{"compound": "an isolated pair of neutral V and Lu atoms", "system": "lowest electronic state found, relative to the separate atoms", "method": "scalar-relativistic Hartree-Fock", "remark": "not checked against measurements", "V(r = 0.7 Å) [eV]": 625.0, "V(r = 0.8 Å) [eV]": 362.6, "V(r = 0.9 Å) [eV]": 215.1, "V(r = 1 Å) [eV]": 132.6, "V(r = 1.1 Å) [eV]": 85.24, "V(r = 1.2 Å) [eV]": 56.18}